First-principles data

Q: What does r2SCAN + spin-orbit coupling give for AgAl2Te3Br (Cm)?
A: The valence-band spin splitting is 26 meV, the valence-band spin-splitting constant is 0.62 eV Å, the SOC-induced conduction-band spin splitting is 10 meV and the linear spin-splitting coefficient of the conduction band is 0.32 eV Å.

Task: estimate the r2SCAN + spin-orbit coupling result for cesium tetrafluoroaurate (Immm).
Answer: valence-band spin splitting 0.00 meV, valence-band spin-splitting constant 0.00 eV Å, SOC-induced conduction-band spin splitting 0.00 meV and linear spin-splitting coefficient of the conduction band 0.00 eV Å

Q: What does r2SCAN + spin-orbit coupling give for cesium magnesium hexacyanoferrate(II) (Fm-3m)?
A: The valence-band spin splitting is 0.00 meV, the valence-band spin-splitting constant is 0.00 eV Å, the SOC-induced conduction-band spin splitting is 0.00 meV and the linear spin-splitting coefficient of the conduction band is 0.00 eV Å.

Task: estimate the r2SCAN + spin-orbit coupling result for t-selenium.
Answer: valence-band spin splitting 19 meV and SOC-induced conduction-band spin splitting 4 meV

Q: What does r2SCAN + spin-orbit coupling give for silicon disulfide (P2_1/c)?
A: The valence-band spin splitting is 0.00 meV, the valence-band spin-splitting constant is 0.00 eV Å, the SOC-induced conduction-band spin splitting is 0.00 meV and the linear spin-splitting coefficient of the conduction band is 0.00 eV Å.

Task: estimate the r2SCAN + spin-orbit coupling result for CoAu3(NH3)6(CN)6·2H2O (P-1).
Answer: valence-band spin splitting 0.00 meV, valence-band spin-splitting constant 0.00 eV Å, SOC-induced conduction-band spin splitting 0.00 meV and linear spin-splitting coefficient of the conduction band 0.00 eV Å

Task: estimate the r2SCAN + spin-orbit coupling result for Rb2Y2HfSe6 (C2/m).
Answer: valence-band spin splitting 0.00 meV, valence-band spin-splitting constant 0.00 eV Å, SOC-induced conduction-band spin splitting 0.00 meV and linear spin-splitting coefficient of the conduction band 0.00 eV Å

Task: estimate the r2SCAN + spin-orbit coupling result for KVOBr4 (C2).
Answer: valence-band spin splitting 29 meV and SOC-induced conduction-band spin splitting 2 meV

Task: estimate the r2SCAN + spin-orbit coupling result for NbNiGa (F-43m).
Answer: valence-band spin splitting 0.00 meV and SOC-induced conduction-band spin splitting 0.00 meV

Q: What does r2SCAN + spin-orbit coupling give for CsCeScS5 (Cmcm)?
A: The valence-band spin splitting is 0.00 meV, the valence-band spin-splitting constant is 0.00 eV Å, the SOC-induced conduction-band spin splitting is 0.00 meV and the linear spin-splitting coefficient of the conduction band is 0.00 eV Å.

Q: What does r2SCAN + spin-orbit coupling give for C9H10O4 (P21)?
A: The valence-band spin splitting is 0.00 meV and the SOC-induced conduction-band spin splitting is 0.00 meV.

Q: What does r2SCAN + spin-orbit coupling give for gold(I,III) chloride (P-1)?
A: The valence-band spin splitting is 0.00 meV, the valence-band spin-splitting constant is 0.00 eV Å, the SOC-induced conduction-band spin splitting is 0.00 meV and the linear spin-splitting coefficient of the conduction band is 0.00 eV Å.